Simulation summary

We ran HSE06 on a neutral Ti-on-Ge antisite (next to 2 Ge and 8 Mo) in Ti2Mo8Ge3Si3 (space group P1) (32-atom cell) and found that its density of states within about 0.4 eV of the Fermi level is 0.451 states/eV per atom. We ran PBEsol on a neutral La vacancy (V_La) in intermetallic La2RuZn3 (space group R-3m, #166) (24 atoms per supercell) and found that its density of states within about 0.4 eV of the Fermi level is 0.640 states/eV per atom. We ran optB86b-vdW on molybdenum nickel silicide (MoNi2Si2) (space group P4/mbm, #127) and found that its density of states within about 0.4 eV of the Fermi level is 0.263 states/eV per atom. When zirconium gallium carbide (Zr2GaC) (space group R-3m, #166) is calculated with PBEsol, the density of states within about 0.4 eV of the Fermi level is 0.389 states/eV per atom. We ran HSE06 on a neutral Bi interstitial in La4BiAsSe2 (space group P2/m) (32-atom cell) and found that its density of states within about 0.4 eV of the Fermi level is 0.354 states/eV per atom. We ran HSE06 on a neutral Sr vacancy (V_Sr) in strontium iridium germanide (SrIrGe3) (space group I4mm, #107) (25 atoms per supercell) and found that its density of states within about 0.4 eV of the Fermi level is 0.376 states/eV per atom. We ran TM on a neutral Si-on-Zn antisite (next to 8 Sc and 6 Zn) in Sc4Zn3Si (space group R-3m) (32-atom cell) and found that its density of states within about 0.4 eV of the Fermi level is 0.620 states/eV per atom. When Ge incorporated on the Si sublattice (Ge_Si) (5-fold site) in thorium osmium silicide (ThOsSi3) (space group I4mm, #107) (16.7% Ge substitution) is calculated with HSE06, the density of states within about 0.4 eV of the Fermi level is 0.270 states/eV per atom. We ran r2SCAN on a neutral Ru-on-Hf antisite defect (Ru_Hf) (14-fold site) in intermetallic Hf6RuIn2 (space group P-62m, #189) (27 atoms per supercell) and found that its density of states within about 0.4 eV of the Fermi level is 0.767 states/eV per atom. We ran rev-vdW-DF2 on N incorporated on the Te sublattice (N_Te) (site 2 of 2) in scandium telluride (ScTe) (space group P63/mmc, #194) (1/16 substitution) and found that its density of states within about 0.4 eV of the Fermi level is 0.689 states/eV per atom. We ran r2SCAN on intermetallic MnPt4Ni4 (space group I4/mmm, #139) and found that its density of states within about 0.4 eV of the Fermi level is 0.961 states/eV per atom, its spin polarisation near the Fermi level is -42.96 % and its largest spin moment on one atom is 3.804 μB. We ran HSE06 on Ti incorporated on the Ta sublattice (Ti_Ta) (4-fold site) in tantalum silicide (Ta3Si) (space group P1, #1) (1/24 substitution) and found that its density of states within about 0.4 eV of the Fermi level is 0.480 states/eV per atom. We ran HSE06 on Ge incorporated on the Si sublattice (Ge_Si) (9-fold site) in zirconium silicide (Zr5Si3) (space group Fmmm, #69) (1/12 substitution) and found that its density of states within about 0.4 eV of the Fermi level is 0.700 states/eV per atom. We ran PBEsol on Sn incorporated on the As sublattice (Sn_As) in iron nickel arsenide (Fe2NiAs) (space group I4/mmm, #139) (1/9 substitution) and found that its density of states within about 0.4 eV of the Fermi level is 0.837 states/eV per atom, its spin polarisation near the Fermi level is -37.41 %, its net spin moment of the cell is 45.73 μB and its largest spin moment on one atom is 2.430 μB. We ran HISS on Ni4Au2Cu3 (space group C2/m) and found that its density of states within about 0.4 eV of the Fermi level is 0.235 states/eV per atom, its spin polarisation near the Fermi level is -13.29 % and its largest spin moment on one atom is 0.964 μB. We ran HSE06 on N incorporated on the S sublattice (N_S) (next to 1 Co and 3 Ni) in iron cobalt nickel sulfide (FeCoNi4S8) (space group I-4m2, #119) (1/16 substitution) and found that its density of states within about 0.4 eV of the Fermi level is 0.301 states/eV per atom. When intermetallic NbW2MoCo8 (space group P-4m2, #115) is calculated with r2SCAN+rVV10, the density of states within about 0.4 eV of the Fermi level is 1.030 states/eV per atom, the spin polarisation near the Fermi level is -22.73 % and the largest spin moment on one atom is 1.889 μB. When MnFe2Ni3 (space group P4/nmm) is calculated with LDA, the density of states within about 0.4 eV of the Fermi level is 1.249 states/eV per atom, the spin polarisation near the Fermi level is 16.75 % and the largest spin moment on one atom is 2.466 μB. We ran r2SCAN+SOC on Hg substituting for Ga (site 2 of 3) in Ca2Ir3ZnGa4 (space group P-4m2) (1 in 16) and found that its density of states within about 0.4 eV of the Fermi level is 0.441 states/eV per atom. When a neutral B vacancy (V_B) in Y5BSe4 (space group I4/m, #87) (40 atoms per supercell) is calculated with r2SCAN, the density of states within about 0.4 eV of the Fermi level is 0.349 states/eV per atom. When Pd incorporated on the Ni sublattice (Pd_Ni) (site 2 of 4) in intermetallic IrCo5Ni4 (space group P3m1, #156) (25% Pd substitution) is calculated with BEEF-vdW, the density of states within about 0.4 eV of the Fermi level is 1.183 states/eV per atom, the spin polarisation near the Fermi level is -54.52 %, the net spin moment of the cell is 11.19 μB and the largest spin moment on one atom is 1.875 μB. We ran LDA on BaAuGe (space group P63/mmc) and found that its density of states within about 0.4 eV of the Fermi level is 0.723 states/eV per atom. When intermetallic HfPtPd2 (space group P4/mmm, #123) is calculated with r2SCAN-L, the density of states within about 0.4 eV of the Fermi level is 0.374 states/eV per atom. When ordered Pt3Al0.25Ga0.75 (space group P-42m, #111) is calculated with r2SCAN, the density of states within about 0.4 eV of the Fermi level is 0.503 states/eV per atom and the energy of mixing from Pt3Al and Pt3Ga in the I4/mcm structure is -0.217 meV/atom. When intermetallic MoCo4 (space group C2/m, #12) is calculated with SOGGA, the density of states within about 0.4 eV of the Fermi level is 1.315 states/eV per atom, the spin polarisation near the Fermi level is -33.06 % and the largest spin moment on one atom is 1.128 μB. When intermetallic CaPtSn (space group P31m, #157) is calculated with r2SCAN+D3(BJ)-ATM+SOC, the density of states within about 0.4 eV of the Fermi level is 0.434 states/eV per atom. When Hf incorporated on the vanadium sublattice (Hf_V) in vanadium platinum silicide (V2PtSi2) (space group P4/mbm, #127) (1/12 substitution) is calculated with HSEsol, the density of states within about 0.4 eV of the Fermi level is 0.431 states/eV per atom. When intermetallic Sc2AgAl2 (space group P4/mbm, #127) is calculated with MS0, the density of states within about 0.4 eV of the Fermi level is 0.638 states/eV per atom. We ran vdW-DF2 on Zr incorporated on the Hf sublattice (Zr_Hf) in intermetallic HfPd3 (space group Pm-3m, #221) (1/8 substitution) (remark: doubtful: the average over energy may be far from the value at the Fermi level itself, and can even change the other way) and found that its density of states within about 0.4 eV of the Fermi level is 0.798 states/eV per atom. We ran BLYP on intermetallic Ag6Cu3Al2In (space group C2/m, #12) and found that its density of states within about 0.4 eV of the Fermi level is 0.300 states/eV per atom. We ran r2SCAN on a neutral Sc vacancy (V_Sc) in scandium palladium telluride (ScPd5Te) (space group P4/mmm, #123) (28 atoms per supercell) and found that its density of states within about 0.4 eV of the Fermi level is 0.345 states/eV per atom. We ran LDA on P incorporated on the N sublattice (P_N) (next to 3 Ti and 3 Zr) in zirconium titanium vanadium nitride (ZrTiV2N4) (space group R-3m, #166) (12.5% P substitution) and found that its density of states within about 0.4 eV of the Fermi level is 0.654 states/eV per atom.